First-principles data

Compound & Case & Theory & Remark & Result \\
\hline
loss of one Cl atom from adsorbed ZnCl$_{2}$ to the Co(0001) surface, leaving ZnCl* and Cl* & - & harmonic transition-state theory on optB88-vdW//rev-vdW-DF2 & the same calculation in rev-vdW-DF2 missed its lab check on barriers; the saddle is mainly another motion than the bond's breaking; further bonds break past the saddle & log₁₀ of the forward rate constant k$_{f}$ (s⁻¹) at 200 °C 12.1; log₁₀ of the forward rate constant k$_{f}$ (s⁻¹) at 300 °C 12.1; log₁₀ of the forward rate constant k$_{f}$ (s⁻¹) at 400 °C 12.1; log10(k$_{rev}$/s⁻¹) at 300 °C, per site at unit coverages 7.0; common logarithm of the reaction probability per molecule striking the surface from the gas at 300 °C 0.0 \\
the reaction Si2H6* + F* → SiH3SiH2* + HF* on Mo(110) precovered with 7.1 F per nm² & 1.12 nm² cell & harmonic transition-state theory on rev-vdW-DF2 & this method missed its lab check on clean surfaces' barriers; the layer rearranges into a higher form than its reference, and a lower one may exist; an adsorbate has partly split; an adsorbed state may be short-lived; it may split as it lands & log10 of the forward reaction rate per site in s⁻¹ at unit coverages and 200 °C -2.8; log10 of the forward reaction rate per site in s⁻¹ at unit coverages and 300 °C 0.1; log10 of the forward reaction rate per site in s⁻¹ at unit coverages and 400 °C 2.2 \\